Formula; Space group; Case; Functional; Remark; Result
tetragonal In2CdO4; I4_1/amd; Cu on the Cd site (Cu_Cd), site fraction 1/4; DFT-r2SCAN; -; substitution energy 2.37 eV
trigonal NbS; P-3m1; Pb on the Nb site (Pb_Nb), site fraction 1/18; DFT-PBEsol; -; substitution energy 3.90 eV
tetragonal TaHfC2; P4/nmm; (110) facet, 4.5-Å-thick slab; DFT-HSE06; doubtful: it includes the strain energy of another functional's geometry; surface energy σ 1.95 J/m²
tetragonal PrNaO2; I4_1/amd; -; DFT-r2SCAN; -; total magnetic moment per atom 0.50 μ_B/atom
rhombohedral RbBrF2; R-3m; -; GW (G₀W₀@PBE); -; calculated VBM–CBM gap 6.95 eV
Sr2Cu3Ga4Ge; P-4m2; -; DFT-HSE06; -; density of states N(E) averaged over approximately EF ± 0.4 eV 0.334 states/eV per atom
hexagonal Co3FeY2; P6_3/mmc; -; HISS; -; calculated VBM–CBM gap 0.00 eV
hexagonal InPt3; P6_3/mmc; neutral Pt vacancy (V_Pt), supercell size: 24 atoms; DFT-HSE06; -; density of states N(E) averaged over approximately EF ± 0.4 eV 0.534 states/eV per atom